HSE06 on r²SCAN geometries run on Zn-substituted InSb (F-43m, 6.25% Zn occupancy on the In site, 9.0×10²⁰ cm⁻³), periodically repeated neutral impurity, at the pure host's r2SCAN+rVV10 lattice constants, SOC not included (remark: not checked against measurements) finished: depth of the Fermi level below the VBM (pristine host, same hole density, compensating jellium) = 0.316 eV
r²SCAN run on Ca-substituted InSb (F-43m, 3.12% Ca occupancy on the In site, 4.5×10²⁰ cm⁻³), periodically repeated neutral impurity, at the pure host's r2SCAN+rVV10 lattice constants, SOC not included (remark: not checked against measurements) finished: depth of the Fermi level below the VBM = 0.173 eV, E_CBM − EF = 0.362 eV